Within PBE+D3(BJ), ReMo3S5Se3 in Pm is found to have a mean bond length at the Mo site for 6-fold coordination of 2.459 Å and a mean bond length at the Re site for 6-fold coordination of 2.417 Å.